According to HSE06, MgZn4S4Se (Imm2) has a formation enthalpy of -1.06 eV per atom.